Formula; Space group; Method; Lowest zone-center optical phonon frequency (negative if imaginary) [cm⁻¹]
LiSrZnF6; P312, trigonal; r²SCAN; 78.25